Simulation summary

monoclinic HfO<sub>2</sub> [P2<sub>1</sub>/c, monoclinic], Na<sub>Hf</sub> center, direction-averaged, q = -3, n<sub>def</sub> = 1e20 cm⁻³, carrier-phonon scattering not included by HSE06 (partly with r²SCAN force constants) + T-matrix and Boltzmann transport (remark: the same calculation in r2SCAN missed its lab check on dopants that give free carriers; the defect's scattering is probably a little low; the host's anharmonic force constants fit less well than usual) => lattice thermal conductivity κ<sub>L</sub> at 300 K for a boundary mean free path of 20 nm 4.53 W/m-K, lattice thermal conductivity κ<sub>L</sub> at 300 K for a boundary mean free path of 100 nm 6.69 W/m-K, lattice thermal conductivity κ<sub>L</sub> at 300 K for a boundary mean free path of 1000 nm 9.20 W/m-K
transition state in the aqueous cleavage of the Sn-O bond of Sn(OH)3-OSn(OH)3 (a cluster model of SnO2) by OH⁻, 1 further explicit water, etchant at 1 mol/L, hydrolysis; at this point: Sn-O breaks by B3LYP-D4/C-PCM => Sn(central)–O(leaving) bond length 3.243 Å, magnitude of the imaginary vibrational frequency 62 1/cm